{"compound": "MoSnO₂ (molybdenum tin oxide)", "space_group": "P3m1, #156", "method": "LDA", "formation energy [eV/atom]": -1.5}
{"compound": "intermetallic TiPt₃Au₂", "space_group": "Cmmm, #65", "method": "LDA", "formation energy [eV/atom]": -0.5}
{"compound": "Pb₂SnTiO₆ (lead tin titanium oxide)", "space_group": "Fm-3m, #225", "method": "MACE-MPA-0+D3(BJ) (machine-learned potential)", "formation energy [eV/atom]": -2.1}
{"compound": "intermetallic Ag₄In₃Sn₃", "space_group": "P2/c, #13", "method": "PBEsol", "formation energy [eV/atom]": 0.0}
{"compound": "intermetallic VZnCd₂Sn₃", "space_group": "C2/m, #12", "method": "HSE06", "remark": "not the ground state; doubtful: it includes the strain energy of another functional's geometry", "formation energy [eV/atom]": 0.2}
{"compound": "In₂GeS", "space_group": "Pmn2₁, #31", "method": "HSE06", "remark": "doubtful: it includes the strain energy of another functional's geometry", "formation energy [eV/atom]": -0.2}
{"compound": "Ca₃Fe₂O₅F₂", "space_group": "I4/mmm, #139", "method": "r2SCAN", "formation energy [eV/atom]": -2.8}
{"compound": "normal spinel Mg2SnO4", "space_group": "Fd-3m", "method": "PBEsol", "formation energy [eV/atom]": -2.4}
{"compound": "Fe₃GeO₄", "space_group": "I-42m, #121", "method": "HSE06", "remark": "not the ground state; doubtful: it includes the strain energy of another functional's geometry", "formation energy [eV/atom]": -1.1}
{"compound": "Pd₂Ge₃ (palladium germanide)", "space_group": "P6₃/mmc, #194", "method": "rev-vdW-DF2", "formation energy [eV/atom]": -0.2}
{"compound": "cubic pyrochlore lead pyrotantalate", "method": "r2SCAN", "formation energy [eV/atom]": -2.5}
{"compound": "intermetallic Co₄Fe₅Ni", "space_group": "P2/m, #10", "method": "PET-OMat-S (machine-learned potential)", "formation energy [eV/atom]": 0.0}
{"compound": "intermetallic Sc₂Pt₈Bi", "space_group": "P4/mmm, #123", "method": "LDA", "remark": "doubtful: it includes the strain energy of another functional's geometry", "formation energy [eV/atom]": -0.8}
{"compound": "Sr₂NiO₃I", "space_group": "P4/nmm, #129", "method": "r2SCAN", "formation energy [eV/atom]": -2.2}
{"compound": "Pb₄Se₅S", "space_group": "C2/m, #12", "method": "r²SCAN-L", "remark": "doubtful: it includes the strain energy of another functional's geometry", "formation energy [eV/atom]": -0.4}
{"compound": "InAl₂Ga₂Sb₅ (indium aluminum gallium antimonide)", "space_group": "Cc, #9", "method": "PET-OMat-S (machine-learned potential)", "formation energy [eV/atom]": -0.1}
{"compound": "HfGeSe₄", "space_group": "I4₁/a, #88", "method": "PBEsol", "formation energy [eV/atom]": -0.6}
{"compound": "Au₂CdGeSe₃Te", "space_group": "Cm, #8", "method": "SOGGA", "formation energy [eV/atom]": -0.1}
{"compound": "TaCo3", "space_group": "I4/mmm", "method": "LDA", "remark": "doubtful: it includes the strain energy of another functional's geometry", "formation energy [eV/atom]": -0.3}
{"compound": "AgAlTe2", "space_group": "Amm2", "method": "WC", "remark": "doubtful: it includes the strain energy of another functional's geometry", "formation energy [eV/atom]": -0.2}
{"compound": "In₅AlAs₃Sb₃", "space_group": "Amm2, #38", "method": "r2SCAN", "formation energy [eV/atom]": 0.0}
{"compound": "intermetallic Ba₂Au₃In₄Ga", "space_group": "P-4m2, #115", "method": "optB86b-vdW", "remark": "doubtful: it includes the strain energy of another functional's geometry", "formation energy [eV/atom]": -0.5}
{"compound": "TaNi3", "space_group": "Pmmn", "method": "MS1", "formation energy [eV/atom]": -0.3}
{"compound": "post-perovskite CaRhO₃", "method": "PBEsol", "formation energy [eV/atom]": -1.8}